r2SCAN+U gives TiSnO4 (Pmma, no. 51) a density of 5.09 g/cm^3.